Calculated properties

MnAl, film with its surfaces parallel to the (100) planes, about 8 Å thick, orientation given in the ordered crystal's axes, with gallium in place of the outermost aluminum by r²SCAN -> mean density of states in a window of roughly ±0.2 eV centred on E_F 0.508 states/eV per atom, spin polarization near the Fermi level -21.77 %, max. atomic spin moment m_s 3.706 Bohr magnetons
tetragonal Ca4PdAg(110) surface in P4/mcc, no. 124, film thickness 10.4 Å by DFT-LDA -> mean density of states in a window of roughly ±0.2 eV centred on E_F 0.494 states/eV per atom
tetragonal SrCo2Ga2(100) surface in I4/mmm, no. 139, film thickness 8.3 Å by r²SCAN (remark: doubtful) -> mean density of states in a window of roughly ±0.2 eV centred on E_F 0.469 states/eV per atom, spin polarization near the Fermi level -19.19 %
NiAs-type NiPo(10-10) surface, film thickness 10.8 Å by DFT-LDA -> mean density of states in a window of roughly ±0.2 eV centred on E_F 0.603 states/eV per atom
orthorhombic Mg2Si(001) surface in Pnma, no. 62, film thickness 12.0 Å by GGA-PBEsol -> mean density of states in a window of roughly ±0.2 eV centred on E_F 0.225 states/eV per atom
monoclinic VSnS4 in P2/c, no. 13, free-standing 2D crystal, 1L nanosheet by DFT-LDA -> mean density of states in a window of roughly ±0.2 eV centred on E_F 0.341 states/eV per atom, max. atomic spin moment m_s 0.940 Bohr magnetons
hexagonal Zr2Fe3Si(10-10) surface in P6_3/mmc, no. 194, film thickness 12.8 Å by r²SCAN -> mean density of states in a window of roughly ±0.2 eV centred on E_F 0.562 states/eV per atom, spin polarization near the Fermi level -6.88 %, max. atomic spin moment m_s 2.962 Bohr magnetons
tetragonal Cu4As(110) surface in I4/m, no. 87, film thickness 12.3 Å by r2SCAN+D3(BJ) -> mean density of states in a window of roughly ±0.2 eV centred on E_F 0.248 states/eV per atom
HfTaAu in P4/nmm by HSE -> mean density of states in a window of roughly ±0.2 eV centred on E_F 0.608 states/eV per atom
monoclinic Ba2CaTaO6 in C2/m, no. 12 by HSE -> mean density of states in a window of roughly ±0.2 eV centred on E_F 0.705 states/eV per atom
monoclinic Au3Sn4(100) surface in C2/m, no. 12, film thickness 7.5 Å by vdW-DF3-opt2 -> mean density of states in a window of roughly ±0.2 eV centred on E_F 0.520 states/eV per atom
rhombohedral Sc4S(10-11) surface in R-3m, no. 166, film thickness 11.7 Å by HSE -> mean density of states in a window of roughly ±0.2 eV centred on E_F 0.600 states/eV per atom
Fe4CoPt3 in I4/mmm, (100) surface, 3.8 Å film by HSE (remark: doubtful: the cells may be in different spin or electronic states, so their differences needn't come from the stated change) -> mean density of states in a window of roughly ±0.2 eV centred on E_F 0.249 states/eV per atom, spin polarization near the Fermi level 9.16 %, max. atomic spin moment m_s 3.577 Bohr magnetons
monoclinic PdAu3Al(001) surface in C2/m, no. 12, film thickness 18.4 Å by GGA-PBEsol -> mean density of states in a window of roughly ±0.2 eV centred on E_F 0.343 states/eV per atom
Mg3Pd4Al2 in P-3m1 by r2SCAN+rVV10 -> mean density of states in a window of roughly ±0.2 eV centred on E_F 0.351 states/eV per atom
MgZnIn, (11-20) film, about 9 Å thick by HSE (remark: doubtful) -> mean density of states in a window of roughly ±0.2 eV centred on E_F 0.425 states/eV per atom
tetragonal Mg2Rh(110) surface in I4/mmm, no. 139, film thickness 11.2 Å by HSE (remark: doubtful) -> mean density of states in a window of roughly ±0.2 eV centred on E_F 0.287 states/eV per atom
monoclinic CrPd2Au6(010) surface in C2/m, no. 12, film thickness 7.9 Å by r²SCAN (remark: not the ground state) -> mean density of states in a window of roughly ±0.2 eV centred on E_F 0.392 states/eV per atom, spin polarization near the Fermi level 30.21 %, max. atomic spin moment m_s 4.098 Bohr magnetons
trigonal ordered Hf0.5Zr0.5NbN2(11-20) surface in P3m1, no. 156, film thickness 6.1 Å by r2SCAN+D3(BJ)-ATM -> mean density of states in a window of roughly ±0.2 eV centred on E_F 0.576 states/eV per atom
tetragonal HfSb2 in I4/mcm, no. 140 by HSE -> mean density of states in a window of roughly ±0.2 eV centred on E_F 0.178 states/eV per atom
rhombohedral BaCuZn2(11-20) surface in R-3m, no. 166, film thickness 6.4 Å by SOGGA -> mean density of states in a window of roughly ±0.2 eV centred on E_F 0.708 states/eV per atom
La2CuZnSi2 in P-6m2, (11-20) surface, 8.3 Å film by HSE -> mean density of states in a window of roughly ±0.2 eV centred on E_F 0.595 states/eV per atom
tetragonal Nb2Rh3Zn(110) surface in P4/mmm, no. 123, film thickness 6.1 Å by HSE -> mean density of states in a window of roughly ±0.2 eV centred on E_F 0.595 states/eV per atom
monoclinic Ag2Pd3Sn(010) surface in C2/m, no. 12, film thickness 4.2 Å by GGA-PBEsol -> mean density of states in a window of roughly ±0.2 eV centred on E_F 0.519 states/eV per atom